First-principles data

| Compound | Space group | Case | Functional | Result | measured |
|---|---|---|---|---|---|
| Sc8V7O28(NO4) | No. 121 | (112)-oriented surface | r2SCAN | surface energy 0.77 J/m2 | - |
| pyrochlore lanthanum hafnium oxide | - | - | HSE06 | calculated least direct gap 5.96 eV; density 7.95 g/cm³; energy above competing phases -66 meV/atom | density = 7.84 g/cm³ (pyrochlore) |
| ZrIrSi | No. 62 | (112)-oriented surface | PBEsol | work function 4.33 eV | - |
| HfTi4N5 | No. 139 | - | r2SCAN | formation energy -1.91 eV/atom | - |